Calculations on K₃O(NO₂) (I4cm) with r2SCAN meta-GGA yield a K_0 of 25 GPa.

With r2SCAN meta-GGA, we obtain for ScSn (I41/amd) a K_0 of 78 GPa.

With r2SCAN+U, we obtain for InCrTaO₆ (P4₂nm) a K_0 of 218 GPa.

Calculations on hexagonal Laves phase HoOs₂ with r2SCAN meta-GGA yield a K_0 of 231 GPa.

With r2SCAN meta-GGA, we obtain for Sc₂Pt₂Ga₃Sn (Cm) a K_0 of 126 GPa.

Calculations on CaNi₃Zn₂ (P6/mmm) with r2SCAN meta-GGA yield a K_0 of 114 GPa.

Calculations on MgZr₃PdPt₂Al₂ (Amm2) with r2SCAN meta-GGA yield a K_0 of 145 GPa.

With r2SCAN meta-GGA, we obtain for TiCo₆Al₅ (Cmmm) a K_0 of 178 GPa.

With r2SCAN+rVV10, we obtain for Y₃SbS (Cmcm) a K_0 of 77 GPa.

Calculations on C₄H₇LiO₂ (P2₁/c) with r2SCAN+rVV10 yield a K_0 of 13 GPa.

Calculations on TlIBr (I4/mmm) with r2SCAN+rVV10 yield a K_0 of 15 GPa.

With r2SCAN meta-GGA, we obtain for Co₂NiRhAl₄ (R-3m) a K_0 of 176 GPa.

With r2SCAN meta-GGA, we obtain for CaZn₃(CO₃)₄ (R32) a K_0 of 122 GPa.

Calculations on Y3SiO (Pnma) with r2SCAN meta-GGA yield a K_0 of 88 GPa.

Calculations on TaAl₁₂ (Im-3) with r2SCAN meta-GGA yield a K_0 of 83 GPa.

Calculations on Mg4MnN4 (P-1) with r2SCAN meta-GGA yield a K_0 of 133 GPa.

Calculations on Ni₃RuAl₄ (P4/mmm) with r2SCAN meta-GGA yield a K_0 of 185 GPa.

Calculations on NdPt₂Si₂ (P4/nmm) with r2SCAN meta-GGA yield a K_0 of 161 GPa.

Calculations on C₁₂H₁₂CdI₂N₂ (C2/c) with r2SCAN+rVV10 yield a K_0 of 12 GPa.

With r2SCAN meta-GGA, we obtain for GaAl₅ (P-3m1) a K_0 of 86 GPa.

Calculations on ScRu₂Sb (Fm-3m) with r2SCAN meta-GGA yield a K_0 of 198 GPa.

Calculations on Zr₄SnC₂Bi (P-6m2) with r2SCAN meta-GGA yield a K_0 of 130 GPa.

With r2SCAN meta-GGA, we obtain for CeMgPa₂O₈ (I-4m2) a K_0 of 196 GPa.

With r2SCAN meta-GGA, we obtain for YTiIrO₆ (C2/c) a K_0 of 165 GPa.